DFT results

formula	symmetry	case	measured	theory	remark	result
MnPdNi6	P4/mmm	-	-	PBE	-	density of states within about 0.2 eV of the Fermi level 1.356 states/eV per atom; spin polarisation near the Fermi level -49.59 %; largest spin moment on one atom 3.308 μB
Ti2Ag	I4/mmm	same cell size and shape as Zr2Ag	-	PBEsol	-	resistivity times mean free path, ρλ (along c) 14.91 10⁻¹⁶ Ω m²
defect chalcopyrite mercury thiogallate	I-4	uniaxial strain ∥ [001]: +1%	-	SCAN	-	hole mass (harmonic mean over directions) 0.415 m_e
PbCdSe2	R-3m	(0001)-plane biaxial strain: -1.5%	-	r2SCAN	-	theoretical smallest direct gap 1.072 eV
NbMoS4	P-6m2	-	-	PBE+D3(BJ)	-	lattice constant a 3.223 Å; lattice constant c 11.96 Å; density 4.896 g/cm³; mean distance to the nearest neighbour 2.432 Å; shortest distance from S to its first shell of neighbours 2.414 Å; longest distance from S to its first shell of neighbours 2.449 Å
YSc2AlN4	R-3m	-	-	PBEsol	-	bulk modulus 205 GPa
CoNi2Cu4	Imm2	uniaxial strain ∥ [010]: +1.5%	-	EAM (force field)	-	volume 11.5 Å³/atom
fct CoPt	-	-	-	PBEsol	-	formation energy -0.07 eV/atom
Ga2AsI	P3m1	-	-	rev-vdW-DF2	doubtful: it includes the strain energy of another functional's geometry	formation energy -0.23 eV/atom
ScInSi2O7	C2	(010)-plane biaxial strain: -1%	-	PBEsol	-	volume 11.7 Å³/atom
luzonite-type In3GaAs4	P-43m	-	-	PBE	-	shear modulus (Hill average) 27.28 GPa; Young's modulus (Hill average) 69.50 GPa; elastic constant C11 75.85 GPa; elastic constant C12 38.84 GPa; elastic constant C44 35.40 GPa; Poisson's ratio (Hill average) 0.274
TaWMo2P4	Pmm2	(001)-plane biaxial strain: -1.6%	-	RPBE	-	density of states within about 0.2 eV of the Fermi level 0.384 states/eV per atom; energy relative to the unstrained cell 10.51 meV/atom; mean in-plane stress, positive in tension -7.074 GPa
Hf2VSnSe8	P-3m1	-	-	r2SCAN	-	net magnetic moment 0.09 μB/atom
face-centered tetragonal indium	-	-	C44 = 6.51 GPa (tetragonal, single crystal, 300 K, adiabatic)	LDA	-	elastic constant C44 12.67 GPa
W3MoO12	Amm2	-	-	PET-MAD-S 1.6 (machine-learned potential)	-	volume 14.0 Å³/atom
Ba2ZrTiO6	P4/mmm	uniaxial strain ∥ [110]: +3%	-	PET-MAD-S 1.6 (machine-learned potential)	-	energy relative to the unstrained cell 9.314 meV/atom; uniaxial stress, positive in tension 6.894 GPa